Task: estimate the r2SCANh result for Mg2ZnSe2S in P21, #4.
Answer: net spin moment 0.00 μB/atom

Task: estimate the rev-vdW-DF2 result for the tantalum telluride TaTe3 in Cmcm, #63.
Answer: net spin moment 0.00 μB/atom